Simulation summary

| formula | space group | case | method | ΔE<sub>f</sub> [eV] |
|---|---|---|---|---|
| K<sub>2</sub>AuSb | Cmcm, No. 63 | neutral v<sub>K</sub>, K-rich | DFT (r2SCAN) | 1.64 |
| Y<sub>3</sub>RhGa<sub>3</sub> | C2/m, No. 12 | neutral v<sub>Ga</sub>, Ga-rich | DFT (r2SCAN) | 2.29 |